Calculated properties

MS2 run on SbAlPAs [I4₁md, #109] (remark: doubtful: it includes the strain energy of another functional's geometry) finished: ΔHf = -0.06 eV/atom
LDA run on GaTa₆Si [P6̄m2, #187] finished: ΔHf = -0.07 eV/atom
MACE-MPA-0 (machine-learned potential) run on RuWSc [Imma, #74] finished: ΔHf = -0.21 eV/atom
HSE run on Sn₃Ag₈ [C2/m, #12] finished: ΔHf = 0.01 eV/atom
GGA-PBEsol run on Cu₃IrSc₄ [I4/mmm, #139], I4/mmm-ordered, unlike-pair fraction 42% finished: ΔHf = -0.47 eV/atom
HSE run on Nb6Cu7 [R-3m] finished: ΔHf = 0.11 eV/atom
vdW-DF3-opt2 run on Sc2Ti2BiSb [I4mm] (remark: doubtful: it includes the strain energy of another functional's geometry) finished: ΔHf = -0.58 eV/atom
SCAN run on MoHfS₂Te₂ [P3m1, #156] (remark: doubtful: it includes the strain energy of another functional's geometry) finished: ΔHf = -0.77 eV/atom
PET-OMat-S (machine-learned potential) run on Ni5CuAl4 [P4/mmm] finished: ΔHf = -0.53 eV/atom
HSE run on In₂AuPd₂Co [P4̄m2, #115] finished: ΔHf = -0.41 eV/atom
PET-OMAD-S (machine-learned potential) run on In₂PdBr₄Cl₂ [I4/mmm, #139] finished: ΔHf = -0.61 eV/atom
MACE-MPA-0 (machine-learned potential) run on In4GaAs3Bi2 [Imm2] finished: ΔHf = 0.01 eV/atom
HSE run on NiAg₈ [I4/mmm, #139] finished: ΔHf = 0.10 eV/atom
r²SCAN+SOC run on SnPo [F4̄3m, #216] finished: ΔHf = 0.18 eV/atom
r²SCAN run on MoTaAsSb [Imm2, #44] finished: ΔHf = -0.08 eV/atom
GGA-PBEsol run on MoTi₄C₂N₃ [R3m, #160] finished: ΔHf = -1.24 eV/atom
HSE run on SnNa₂Br₄ [Cmmm, #65] (remark: doubtful: it includes the strain energy of another functional's geometry) finished: ΔHf = -1.36 eV/atom
PET-OMat-S (machine-learned potential) run on Mg4RhAu [Cmmm] finished: ΔHf = -0.41 eV/atom
rVV10 run on rhombohedral antimony triselenide finished: ΔHf = -0.26 eV/atom; vs expt.: Sb2Se3 (phase not stated): formation enthalpy -133 kJ/mol, or -0.2757 eV/atom (298.15 K, derived from enthalpy of mixing at 935 K, liquid mixing calorimetry)
PBE+U run on Ba3Co2O6 [I4/mmm] finished: ΔHf = -2.27 eV/atom
GGA-PBEsol run on In₃Ni₂Zr [P6/mmm, #191] finished: ΔHf = -0.06 eV/atom
PET-OMat-S (machine-learned potential) run on PbCuPd₂ [Pmmn, #59] finished: ΔHf = -0.15 eV/atom
r²SCAN+rVV10 run on SnMoS₂Te₂ [P3̄m1, #164] (remark: doubtful: the cell's symmetry or starting geometry may have kept it from a lower structure) finished: ΔHf = -0.24 eV/atom
MS-B86bl run on VNi [Amm2] (remark: doubtful: it includes the strain energy of another functional's geometry) finished: ΔHf = -0.13 eV/atom